Relaxed structures from a DFT study of interstitial O near the interface of SiO2 on the polar faces of GaN

They can include metastable forms and reference structures, such as a clean host or a free molecule. Learned potentials proposed many of the starting structures, and made any amorphous part.

A periodic cell (Ga79H6N75O74Si33, charge +1, net moment 1 μB), relaxed in r2SCAN:
267
Lattice="11.4786 0 0 -0.4415 11.4701 0 0.483 -0.349 25.1699" pbc="T T T"
N 2.301 8.86 0.437
N 8.457 7.212 0.516
N 4.594 11.127 0.604
N 9.382 4.193 0.706
N 6.249 4.893 0.749
N 3.222 5.745 0.721
N 0.116 6.491 0.721
N 5.41 8.024 0.688
N 10.708 9.575 0.829
N 7.721 10.368 0.849
N 1.887 0.473 0.851
N 10.315 1.2 0.911
N 7.199 1.938 0.901
N 1.01 3.48 0.855
N 4.111 2.736 0.971
Ga 4.071 9.361 1.21
Ga 3.719 0.895 1.344
Ga 8.015 5.442 1.266
Ga 1.879 7.075 1.26
Ga 10.252 7.746 1.251
Ga 7.197 8.561 1.321
Ga 1.029 10.101 1.313
Ga 6.757 0.126 1.382
Ga 8.979 2.443 1.438
Ga 2.763 4.008 1.438
Ga 11.122 4.75 1.362
Ga 4.999 6.215 1.367
Ga 0.564 1.715 1.502
Ga 5.881 3.198 1.525
Ga 9.455 10.901 1.494
N 10.253 7.786 3.248
N 4.093 9.33 3.218
N 6.754 0.133 3.349
N 3.679 0.901 3.334
N 11.149 4.732 3.329
N 8.064 5.502 3.262
N 4.99 6.266 3.314
N 1.899 7.058 3.251
N 7.192 8.547 3.279
N 1.023 10.082 3.282
N 0.585 1.689 3.428
N 8.956 2.448 3.397
N 5.872 3.2 3.443
N 2.768 3.987 3.377
N 9.42 10.857 3.422
Ga 3.219 5.783 3.938
Ga 0.122 6.533 3.896
Ga 8.507 7.27 3.928
Ga 5.415 8.062 3.91
Ga 2.351 8.828 3.921
Ga 10.744 9.551 3.941
Ga 1.914 0.387 3.961
Ga 10.291 1.18 4.024
Ga 7.197 1.911 4.01
Ga 4.088 2.687 3.996
Ga 1.002 3.484 3.999
Ga 9.379 4.249 3.967
Ga 6.32 5.006 3.974
Ga 7.637 10.326 3.964
Ga 4.545 11.091 3.953
N 1.9 0.388 5.926
N 1.004 3.467 5.947
N 9.383 4.248 5.932
N 6.314 5.007 5.929
N 3.237 5.772 5.893
N 0.132 6.529 5.881
N 8.508 7.28 5.897
N 5.429 8.06 5.889
N 2.356 8.838 5.892
N 10.752 9.567 5.902
N 7.64 10.331 5.928
N 4.549 11.1 5.927
N 10.294 1.169 5.981
N 7.189 1.925 5.955
N 4.089 2.697 5.957
Ga 2.768 4.002 6.535
Ga 11.157 4.744 6.53
Ga 1.913 7.048 6.487
Ga 10.271 7.799 6.52
Ga 9.417 10.827 6.541
Ga 6.76 0.137 6.559
Ga 3.655 0.899 6.554
Ga 0.599 1.671 6.564
Ga 8.953 2.454 6.551
Ga 5.87 3.222 6.551
Ga 8.062 5.514 6.588
Ga 4.997 6.281 6.552
Ga 7.192 8.552 6.552
Ga 4.119 9.32 6.56
Ga 1.021 10.086 6.567
N 1.939 7.051 8.423
N 6.768 0.147 8.524
N 3.643 0.907 8.518
N 8.948 2.45 8.494
N 5.861 3.228 8.51
N 2.744 4.017 8.493
N 11.165 4.727 8.505
N 5.009 6.278 8.523
N 10.261 7.805 8.477
N 7.201 8.555 8.523
N 4.137 9.322 8.546
N 9.434 10.816 8.501
N 0.617 1.662 8.551
N 8.05 5.506 8.565
N 1.024 10.092 8.557
Ga 0.168 6.555 8.99
Ga 10.284 1.162 9.055
Ga 7.182 1.948 9.135
Ga 4.07 2.727 9.056
Ga 1.01 3.452 9.108
Ga 9.389 4.22 9.136
Ga 3.236 5.79 9.137
Ga 2.35 8.797 9.128
Ga 7.664 10.337 9.142
Ga 4.552 11.139 9.119
Ga 1.918 0.387 9.244
Ga 6.277 4.987 9.23
Ga 8.515 7.289 9.186
Ga 5.468 8.033 9.19
Ga 10.748 9.549 9.185
N 10.24 1.127 10.94
N 3.994 2.765 10.95
N 0.218 6.657 10.858
N 7.16 1.961 11.092
N 9.392 4.215 11.088
N 3.271 5.822 11.062
N 2.41 8.778 11.083
N 7.683 10.342 11.095
N 4.536 11.172 11.104
N 0.916 3.723 11.239
N 8.504 7.28 11.171
N 5.489 8.062 11.222
N 10.784 9.523 11.231
N 1.965 0.335 11.312
N 6.221 4.959 11.257
Ga 4.148 9.364 11.48
Ga 11.03 5.06 11.615
Ga 6.793 0.168 11.71
Ga 8.968 2.413 11.696
Ga 5.761 3.112 11.735
Ga 10.318 7.688 11.68
Ga 9.431 10.831 11.67
Ga 3.758 1.052 11.775
Ga 2.95 4.118 11.831
Ga 8.017 5.461 11.771
Ga 1.913 7.011 11.786
Ga 7.252 8.608 11.895
Ga 1.127 9.948 11.906
Ga 0.364 1.119 11.959
Ga 4.959 6.311 11.971
O 0.615 2.928 12.312
O 10.607 6.157 13.087
O 4.88 2.037 13.2
O 10.836 0.128 13.275
H 2.788 4.018 13.327
H 1.717 6.853 13.288
O 8.903 1.926 13.439
O 6.168 11.262 13.437
O 8.183 5.321 13.556
O 7.427 8.936 13.683
O 1.413 9.707 13.666
O 4.789 6.378 13.787
Si 9.742 0.879 14.322
Si 9.591 5.609 14.266
Si 7.017 10.325 14.433
Si 4.946 2.412 14.817
O 6.045 3.624 14.869
O 10.143 4.255 14.928
O 3.149 8.07 14.915
O 8.393 11.125 14.864
Si 2.341 9.472 14.955
O 3.474 10.65 14.954
Si 3.922 6.665 15.131
O 3.487 2.899 15.308
O 2.815 5.469 15.314
O 9.608 6.835 15.313
O 10.576 1.673 15.449
O 5.413 1.173 15.728
O 0.969 3.497 15.681
O 6.007 10.173 15.7
Si 10.879 3.207 15.919
Si 2.481 4.01 15.937
O 7.361 5.822 16.031
Si 4.674 11.06 15.98
Si 6.761 4.298 16.17
O 1.486 9.548 16.306
O 4.777 6.771 16.54
Si 8.491 6.938 16.467
O 7.885 3.271 16.696
O 8.139 8.512 16.668
O 10.455 9.867 16.858
O 5.6 4.426 17.297
O 10.326 3.349 17.45
O 2.624 4.091 17.518
Si 0.447 9.585 17.52
Si 8.977 9.642 17.499
O 4.176 10.805 17.491
O 8.055 10.957 17.686
Si 5.251 5.916 17.864
O 9.096 6.466 17.887
Si 8.802 3.186 18.044
O 0.482 8.16 18.306
O 0.87 10.791 18.535
O 6.584 6.409 18.691
O 8.562 1.802 18.821
Si 2.721 4.853 18.925
O 4.04 5.804 18.92
Si 4.837 -0.176 19.024
Si 7.972 0.308 18.999
O 9.338 9.187 19.017
O 6.38 0.282 19.137
O 8.336 4.345 19.086
Si 8.117 5.954 19.078
O 1.43 5.793 19.181
O 3.95 1.159 19.279
Si 0.966 7.29 19.59
O 2.861 3.65 19.971
O 3.996 10.046 20.003
Si 1.159 -0.151 20.071
O 2.251 8.03 20.231
O 1.614 1.386 20.305
Si 3.091 2.091 20.301
O 8.107 11.067 20.344
Si 9.394 10.095 20.368
O 8.58 6.6 20.474
O 10.657 11.095 20.49
O 11.214 7.125 20.652
Si 2.845 9.363 20.934
O 1.644 10.44 21.055
Si 9.754 7.355 21.303
O 9.45 8.939 21.482
O 3.941 2.188 21.671
O 5.346 0.04 22.325
O 3.236 8.923 22.457
Si 4.829 1.478 22.801
O 9.662 6.75 22.83
O 5.727 8.962 23.404
O 4.921 4.47 23.51
O 11.067 4.585 23.544
O 1.116 7.651 23.513
O 6.048 2.238 23.568
O 9.773 2.226 23.627
O 8.367 4.419 23.64
O 2.326 5.043 23.566
O 1.123 1.194 23.733
O 6.972 6.562 23.656
O 7.791 -0.245 23.805
O 4.275 6.912 23.803
O 8.316 8.634 23.843
Si 2.288 8.702 23.773
O 9.917 10.65 23.83
Ga 5.604 10.704 23.768
Ga 0.76 5.9 23.923
Si 8.527 7.048 23.944
O 1.646 10.203 23.876
O 3.704 1.035 23.956
Si 9.794 3.767 24.048
Ga 6.606 4.004 23.961
Ga 10.858 0.893 24.1
Si 3.777 5.384 24.09
Si 5.735 7.562 24.083
Si 8.448 10.171 24.245
Si 2.314 0.283 24.258
H 7.655 1.558 25.044
H 1.503 3.078 25.001
H 11.135 9.347 24.982
H 4.674 2.412 25.125

A periodic cell (Ga79H6N75O74Si33, net moment 2 μB), relaxed in r2SCAN:
267
Lattice="11.4786 0 0 -0.4415 11.4701 0 0.483 -0.349 25.1699" pbc="T T T"
N 2.289 8.859 0.432
N 8.445 7.212 0.515
N 4.583 11.126 0.601
N 9.367 4.191 0.7
N 6.238 4.891 0.744
N 3.212 5.745 0.714
N 0.103 6.489 0.714
N 5.4 8.023 0.684
N 1.875 0.471 0.848
N 0.998 3.479 0.846
N 10.695 9.572 0.825
N 7.708 10.365 0.843
N 10.301 1.198 0.905
N 7.186 1.934 0.895
N 4.102 2.733 0.965
Ga 4.061 9.359 1.211
Ga 3.707 0.893 1.345
Ga 8.002 5.441 1.27
Ga 1.867 7.072 1.258
Ga 10.24 7.744 1.253
Ga 7.186 8.56 1.328
Ga 1.015 10.098 1.315
Ga 6.747 0.123 1.387
Ga 8.964 2.44 1.437
Ga 2.752 4.007 1.43
Ga 11.109 4.748 1.36
Ga 4.988 6.214 1.369
Ga 0.55 1.714 1.498
Ga 5.872 3.196 1.525
Ga 9.44 10.898 1.492
N 1.888 7.052 3.242
N 10.237 7.782 3.243
N 4.084 9.324 3.212
N 6.746 0.129 3.349
N 3.67 0.897 3.326
N 11.133 4.729 3.319
N 8.05 5.5 3.261
N 4.981 6.264 3.312
N 7.181 8.545 3.283
N 1.009 10.075 3.278
N 0.572 1.686 3.418
N 8.941 2.443 3.39
N 5.865 3.196 3.439
N 2.759 3.985 3.363
N 9.405 10.853 3.415
Ga 3.209 5.779 3.941
Ga 0.109 6.53 3.897
Ga 8.495 7.266 3.939
Ga 5.404 8.058 3.923
Ga 2.342 8.821 3.919
Ga 10.726 9.547 3.943
Ga 1.903 0.384 3.957
Ga 10.276 1.175 4.023
Ga 7.185 1.905 4.022
Ga 4.078 2.687 3.993
Ga 0.992 3.483 3.991
Ga 9.364 4.242 3.97
Ga 6.307 5.002 3.985
Ga 7.627 10.323 3.982
Ga 4.537 11.084 3.954
N 1.888 0.382 5.91
N 4.081 2.698 5.939
N 0.995 3.471 5.922
N 9.362 4.237 5.925
N 6.3 5.002 5.934
N 3.229 5.768 5.888
N 0.118 6.527 5.869
N 8.494 7.274 5.905
N 5.421 8.057 5.898
N 2.351 8.826 5.879
N 10.727 9.56 5.897
N 7.632 10.328 5.942
N 4.545 11.09 5.916
N 10.278 1.163 5.967
N 7.176 1.915 5.964
Ga 3.654 0.897 6.535
Ga 2.756 3.996 6.544
Ga 11.14 4.737 6.526
Ga 1.9 7.038 6.493
Ga 10.259 7.791 6.534
Ga 1.005 10.07 6.544
Ga 6.744 0.128 6.589
Ga 0.583 1.679 6.551
Ga 8.944 2.442 6.57
Ga 5.856 3.215 6.569
Ga 8.049 5.505 6.602
Ga 4.983 6.279 6.572
Ga 7.182 8.55 6.581
Ga 4.108 9.318 6.577
Ga 9.409 10.831 6.571
N 1.928 7.034 8.421
N 6.749 0.132 8.548
N 3.648 0.905 8.473
N 0.606 1.68 8.497
N 8.944 2.426 8.509
N 5.852 3.218 8.518
N 2.742 4.01 8.479
N 11.135 4.718 8.466
N 5.002 6.278 8.536
N 10.251 7.787 8.486
N 7.198 8.555 8.548
N 1.004 10.055 8.505
N 9.436 10.826 8.529
N 8.036 5.493 8.571
N 4.126 9.323 8.555
Ga 0.157 6.519 8.999
Ga 1.905 0.372 9.126
Ga 10.314 1.169 9.112
Ga 4.051 2.711 9.087
Ga 2.334 8.785 9.132
Ga 7.173 1.934 9.161
Ga 0.996 3.475 9.158
Ga 9.38 4.204 9.153
Ga 3.225 5.771 9.164
Ga 8.506 7.274 9.212
Ga 5.457 8.034 9.226
Ga 10.74 9.53 9.211
Ga 7.668 10.342 9.196
Ga 4.52 11.147 9.172
Ga 6.263 4.976 9.254
N 0.227 6.521 10.865
N 10.357 1.189 11.021
N 3.986 2.744 10.963
N 1.873 0.232 11.059
N 7.156 1.943 11.104
N 0.948 3.486 11.13
N 9.37 4.179 11.097
N 3.256 5.775 11.078
N 2.377 8.759 11.075
N 7.726 10.374 11.135
N 8.495 7.253 11.19
N 5.476 8.069 11.248
N 10.761 9.438 11.22
N 4.473 11.191 11.154
N 6.216 4.949 11.264
Ga 4.108 9.369 11.507
Ga 11.126 4.837 11.6
Ga 6.758 0.164 11.746
Ga 0.643 1.634 11.732
Ga 8.958 2.384 11.737
Ga 5.723 3.104 11.743
Ga 10.335 7.576 11.683
Ga 9.528 10.876 11.748
Ga 2.734 4.009 11.797
Ga 8.015 5.435 11.79
Ga 1.899 6.985 11.784
Ga 3.629 1.094 11.912
Ga 7.263 8.626 11.918
Ga 1.053 9.986 11.883
Ga 4.913 6.279 11.979
O 2.078 1.451 12.987
O 10.639 6.022 13.064
O 4.982 2.071 13.219
H 2.761 4.091 13.318
H 1.725 6.854 13.293
O 10.703 -0.047 13.359
O 8.879 1.869 13.468
O 6.109 11.178 13.451
O 8.193 5.28 13.575
O 1.445 9.66 13.612
O 7.429 8.912 13.718
O 4.776 6.38 13.802
Si 9.621 5.54 14.258
Si 9.706 0.789 14.351
Si 6.974 10.284 14.474
Si 4.986 2.419 14.825
O 6.079 3.631 14.912
O 10.15 4.188 14.944
Si 2.323 9.469 14.936
O 3.14 8.068 14.959
O 3.439 10.657 14.971
O 8.268 11.144 14.994
Si 3.909 6.656 15.144
O 3.533 2.911 15.327
O 2.793 5.467 15.34
O 9.641 6.777 15.304
O 10.557 1.609 15.466
O 5.426 1.157 15.73
O 0.981 3.441 15.69
O 5.94 10.108 15.723
Si 10.89 3.131 15.925
Si 2.486 3.987 15.932
Si 4.646 11.054 15.984
O 7.377 5.813 16.058
Si 6.786 4.289 16.207
O 1.436 9.546 16.272
Si 8.525 6.917 16.455
O 4.778 6.742 16.553
O 8.162 8.49 16.65
O 7.909 3.259 16.729
O 10.43 9.902 16.887
O 5.632 4.409 17.344
O 10.354 3.296 17.468
O 2.627 4.074 17.521
Si 0.433 9.604 17.509
Si 8.951 9.637 17.502
O 4.153 10.824 17.506
O 8.002 10.928 17.72
Si 5.262 5.903 17.88
O 9.116 6.462 17.891
Si 8.831 3.164 18.066
O 0.469 8.185 18.314
O 0.883 10.805 18.523
O 6.597 6.399 18.711
O 8.567 1.785 18.854
Si 2.717 4.852 18.915
O 4.047 5.789 18.935
Si 4.818 -0.157 19.031
Si 7.951 0.301 19.026
O 9.304 9.165 19.021
O 8.377 4.338 19.102
Si 8.136 5.946 19.078
O 6.358 0.303 19.173
O 1.431 5.807 19.153
O 3.93 1.179 19.285
Si 0.965 7.297 19.579
O 2.826 3.661 19.985
O 3.975 10.067 20.015
Si 1.145 -0.15 20.059
O 2.252 8.03 20.226
O 1.597 1.385 20.317
Si 3.067 2.103 20.306
Si 9.38 10.083 20.363
O 8.086 11.048 20.369
O 8.592 6.594 20.479
O 10.637 11.094 20.454
O 11.224 7.116 20.655
Si 2.827 9.368 20.933
O 1.611 10.429 21.054
Si 9.764 7.35 21.305
O 9.469 8.935 21.484
O 3.922 2.194 21.676
O 5.333 0.043 22.327
O 3.221 8.929 22.457
Si 4.814 1.48 22.8
O 9.663 6.75 22.836
O 5.718 8.963 23.402
O 4.911 4.473 23.502
O 11.057 4.58 23.54
O 1.104 7.65 23.509
O 6.034 2.24 23.565
O 9.763 2.225 23.618
O 8.355 4.415 23.63
O 2.317 5.048 23.559
O 1.109 1.193 23.73
O 6.966 6.563 23.652
O 7.779 -0.245 23.799
O 4.268 6.914 23.796
O 8.307 8.635 23.833
Si 2.274 8.703 23.772
Ga 5.591 10.705 23.77
O 9.903 10.651 23.823
Ga 0.747 5.899 23.92
Si 8.521 7.05 23.942
O 1.629 10.203 23.873
O 3.69 1.034 23.955
Si 9.781 3.765 24.044
Ga 6.595 4.005 23.961
Ga 10.845 0.893 24.099
Si 3.768 5.386 24.085
Si 5.728 7.562 24.081
Si 8.435 10.17 24.241
Si 2.3 0.282 24.257
H 7.641 1.552 25.039
H 1.489 3.076 24.992
H 11.123 9.343 24.978
H 4.669 2.408 25.12

A periodic cell (Ga79H6N75O74Si33, charge -2), relaxed in r2SCAN:
267
Lattice="11.4786 0 0 -0.4415 11.4701 0 0.483 -0.349 25.1699" pbc="T T T"
N 2.285 8.854 0.418
N 8.44 7.208 0.504
N 4.58 11.118 0.59
N 9.362 4.185 0.682
N 6.236 4.883 0.73
N 3.211 5.737 0.696
N 0.099 6.482 0.699
N 5.397 8.015 0.672
N 1.869 0.464 0.834
N 0.993 3.471 0.83
N 10.689 9.565 0.811
N 7.701 10.36 0.828
N 10.295 1.192 0.891
N 7.182 1.926 0.883
N 4.099 2.725 0.949
Ga 4.058 9.351 1.212
Ga 3.702 0.885 1.346
Ga 8 5.435 1.272
Ga 1.864 7.062 1.255
Ga 10.236 7.737 1.254
Ga 7.182 8.555 1.331
Ga 1.008 10.09 1.315
Ga 6.742 0.118 1.392
Ga 8.959 2.435 1.437
Ga 2.749 3.997 1.423
Ga 11.104 4.74 1.357
Ga 4.985 6.205 1.367
Ga 0.545 1.707 1.495
Ga 5.868 3.187 1.522
Ga 9.434 10.892 1.489
N 8.045 5.489 3.249
N 1.883 7.038 3.224
N 10.231 7.769 3.229
N 4.081 9.312 3.197
N 6.742 0.119 3.34
N 3.666 0.884 3.311
N 2.755 3.973 3.346
N 11.127 4.718 3.304
N 4.978 6.252 3.299
N 7.177 8.536 3.274
N 1.003 10.062 3.264
N 0.565 1.674 3.403
N 8.935 2.433 3.377
N 5.862 3.185 3.426
N 9.397 10.844 3.4
Ga 3.205 5.764 3.942
Ga 0.103 6.517 3.901
Ga 8.489 7.254 3.946
Ga 5.4 8.045 3.93
Ga 2.338 8.806 3.917
Ga 10.717 9.536 3.944
Ga 1.897 0.372 3.96
Ga 10.271 1.164 4.029
Ga 7.181 1.896 4.031
Ga 4.075 2.675 3.995
Ga 0.987 3.472 3.991
Ga 9.359 4.23 3.977
Ga 6.303 4.989 3.993
Ga 7.622 10.314 3.993
Ga 4.532 11.073 3.959
N 1.882 0.365 5.893
N 4.078 2.68 5.924
N 0.99 3.456 5.906
N 9.356 4.22 5.916
N 6.296 4.985 5.927
N 3.227 5.749 5.872
N 0.112 6.511 5.855
N 8.486 7.257 5.896
N 5.418 8.04 5.888
N 2.351 8.804 5.857
N 10.713 9.543 5.878
N 7.626 10.314 5.938
N 4.541 11.073 5.902
N 10.271 1.149 5.955
N 7.172 1.9 5.959
Ga 3.648 0.88 6.544
Ga 11.136 4.718 6.535
Ga 1.898 7.017 6.496
Ga 10.253 7.775 6.542
Ga 0.998 10.044 6.534
Ga 6.736 0.113 6.605
Ga 0.577 1.663 6.562
Ga 8.941 2.424 6.589
Ga 5.848 3.198 6.585
Ga 2.752 3.976 6.551
Ga 8.044 5.488 6.617
Ga 4.978 6.261 6.584
Ga 7.178 8.535 6.594
Ga 4.103 9.303 6.584
Ga 9.406 10.819 6.587
N 1.921 7.005 8.406
N 6.739 0.116 8.547
N 3.639 0.884 8.458
N 0.602 1.664 8.48
N 8.944 2.408 8.512
N 5.845 3.199 8.518
N 2.739 3.988 8.464
N 11.127 4.699 8.456
N 4.996 6.26 8.53
N 10.239 7.768 8.478
N 7.191 8.542 8.547
N 4.121 9.306 8.54
N 0.991 10.01 8.456
N 9.43 10.816 8.53
N 8.028 5.477 8.57
Ga 0.151 6.499 9
Ga 1.885 0.325 9.124
Ga 4.034 2.689 9.107
Ga 2.325 8.76 9.121
Ga 10.326 1.161 9.15
Ga 7.17 1.919 9.178
Ga 0.998 3.456 9.175
Ga 9.375 4.187 9.168
Ga 3.217 5.742 9.184
Ga 8.497 7.259 9.223
Ga 5.447 8.017 9.236
Ga 10.738 9.515 9.21
Ga 7.662 10.333 9.212
Ga 4.501 11.138 9.194
Ga 6.252 4.957 9.271
N 0.209 6.509 10.86
N 1.868 0.206 10.993
N 10.382 1.18 11.049
N 3.983 2.712 10.97
N 2.372 8.729 11.048
N 7.162 1.926 11.108
N 0.938 3.488 11.114
N 9.357 4.17 11.105
N 3.24 5.742 11.074
N 7.719 10.367 11.143
N 8.487 7.241 11.198
N 5.472 8.049 11.248
N 10.757 9.427 11.209
N 4.457 11.174 11.164
N 6.211 4.931 11.27
Ga 4.096 9.35 11.488
Ga 11.128 4.815 11.587
Ga 6.732 0.15 11.743
Ga 8.978 2.351 11.736
Ga 5.708 3.068 11.74
Ga 10.337 7.571 11.662
Ga 9.543 10.872 11.749
Ga 0.728 1.596 11.794
Ga 8.009 5.412 11.794
Ga 1.909 6.948 11.763
Ga 1.076 9.982 11.815
Ga 3.462 1.071 11.904
Ga 2.707 3.901 11.887
Ga 7.258 8.62 11.918
Ga 4.884 6.242 11.963
O 2.12 1.792 13.013
O 10.656 5.995 13.073
O 5.03 2.118 13.247
H 2.854 4.346 13.338
H 1.705 6.908 13.276
O 10.673 -0.113 13.399
O 8.898 1.883 13.491
O 6.122 11.215 13.47
O 8.191 5.308 13.593
O 1.499 9.703 13.569
O 7.426 8.93 13.726
O 4.772 6.402 13.805
Si 9.629 5.541 14.256
Si 9.709 0.782 14.355
Si 6.979 10.307 14.476
Si 5.004 2.457 14.826
Si 2.336 9.504 14.908
O 6.099 3.669 14.95
O 10.127 4.199 14.991
O 3.162 8.109 14.985
O 3.437 10.7 14.996
O 8.256 11.165 15.043
Si 3.914 6.685 15.142
O 9.658 6.786 15.308
O 3.574 2.969 15.376
O 2.783 5.522 15.396
O 10.567 1.607 15.481
O 0.982 3.473 15.714
O 5.942 10.126 15.732
O 5.435 1.195 15.755
Si 10.898 3.13 15.927
Si 2.492 4.016 15.932
Si 4.661 11.09 15.979
O 7.395 5.83 16.1
Si 6.802 4.307 16.237
O 1.42 9.568 16.24
Si 8.548 6.935 16.457
O 4.8 6.763 16.558
O 8.176 8.508 16.659
O 7.916 3.27 16.767
O 10.43 9.944 16.904
O 5.658 4.431 17.39
O 10.373 3.288 17.489
O 2.622 4.089 17.535
Si 0.443 9.63 17.487
Si 8.948 9.666 17.501
O 4.182 10.847 17.515
O 7.997 10.951 17.747
Si 5.277 5.932 17.883
O 9.137 6.494 17.904
Si 8.853 3.18 18.085
O 0.475 8.212 18.305
O 0.91 10.82 18.515
O 6.607 6.431 18.732
O 8.58 1.81 18.895
Si 2.73 4.878 18.911
O 4.055 5.822 18.939
Si 4.832 -0.132 19.031
O 9.3 9.185 19.023
Si 7.959 0.327 19.052
O 8.405 4.366 19.118
Si 8.148 5.972 19.08
O 6.368 0.333 19.214
O 1.443 5.833 19.163
O 3.938 1.202 19.283
Si 0.97 7.324 19.569
Si 1.161 -0.125 20.042
O 2.846 3.693 19.997
O 3.985 10.091 20.019
O 2.25 8.066 20.222
O 1.6 1.415 20.296
Si 3.074 2.13 20.297
Si 9.393 10.101 20.36
O 8.101 11.068 20.391
O 10.653 11.111 20.437
O 8.597 6.621 20.486
O 11.231 7.136 20.648
Si 2.834 9.397 20.933
O 1.627 10.47 21.053
Si 9.775 7.369 21.305
O 9.495 8.957 21.486
O 3.921 2.197 21.674
O 5.332 0.036 22.326
O 3.221 8.942 22.454
Si 4.809 1.473 22.795
O 9.672 6.761 22.834
O 5.718 8.959 23.39
O 4.913 4.474 23.483
O 11.052 4.58 23.52
O 2.318 5.045 23.54
O 1.111 7.641 23.488
O 6.028 2.236 23.555
O 9.769 2.224 23.593
O 8.351 4.404 23.605
O 6.969 6.563 23.639
O 1.104 1.185 23.711
O 7.774 -0.249 23.78
O 4.269 6.91 23.779
O 8.306 8.636 23.815
Si 2.272 8.701 23.769
Ga 5.585 10.699 23.775
O 9.896 10.652 23.807
O 3.68 1.025 23.94
Ga 0.747 5.893 23.915
Si 8.522 7.053 23.938
O 1.614 10.196 23.86
Si 9.778 3.762 24.031
Ga 6.593 4.001 23.959
Ga 10.84 0.891 24.096
Si 3.768 5.382 24.074
Si 5.728 7.559 24.074
Si 2.291 0.273 24.249
Si 8.43 10.17 24.232
H 7.637 1.541 25.027
H 1.483 3.067 24.977
H 11.118 9.335 24.965
H 4.669 2.398 25.106
